{"formula": "Mn3Fe5", "sg": "R32", "xc": "DFT-PBEsol", "remark": "doubtful: the cell isn't fully relaxed", "alloy formation energy referenced to the Pm-3n phases of manganese and iron [meV/atom]": 43.67, "Poisson's ratio (Hill)": 0.327, "v_L (polycrystal) [km/s]": 6.429, "polycrystalline transverse sound velocity [km/s]": 3.259, "Debye temperature (elastic) [K]": 497.9}
{"formula": "Mn5Fe3", "sg": "R32", "xc": "DFT-PBEsol", "remark": "doubtful: the cell and its end members may not have kept one structure", "alloy formation energy referenced to the Pm-3n phases of manganese and iron [meV/atom]": 38.40}